Computed values

## V6CrFe5 [Immm, no. 71]
r2SCAN results
plasma frequency: 3.51 eV
rms Fermi velocity: 3.05 ×10⁵ m/s
resistivity times mean free path: 13.2 ×10⁻¹⁶ Ω m²
lowest plasma frequency: 3.25 eV
highest plasma frequency: 3.79 eV
resistivity times mean free path along best axis: 11.5 ×10⁻¹⁶ Ω m²